First-principles data

Sc2SiSe5 (space group P63/mmc)
functional: r2SCAN+rVV10
magnetic moment: 0.0 μB per atom

copper ruthenium oxide (Cu2RuO6) (space group P63/mcm, #193)
functional: DFT-r2SCAN
magnetic moment: 0.2 μB per atom